| Formula | Space group | System | experimental value | Method | Result |
|---|---|---|---|---|---|
| hexagonal niobium nitride | No. 186 | pressurized to 9 GPa | - | LDA (VWN) | DOS near EF (about ±0.2 eV) 0.291 states/eV per atom; average Fermi velocity 3.229 10⁵ m/s |
| rock-salt titanium carbide | No. 225 | - | bulk modulus = 242 GPa (rock-salt) | PBEsol | bulk modulus 267 GPa |
| tetragonal LaGdV2O8 | No. 119 | in the unit cell of GdErV2O8 | - | PBE | net magnetic moment μ 0.58 μB/atom |
| RbK2VO4 | P-1 | - | - | PBE+U | max. atomic spin moment ms 0.000 μB |